Simulation summary

HSE06 run on Na₂HgSnSe₂S₂ in #5 (remark: doubtful: it includes the strain energy of another functional's geometry) finished: E_mix (ref. Na₂HgSnSe₄ and Na₂HgSnS₄, both I-4) = 3.062 meV atom⁻¹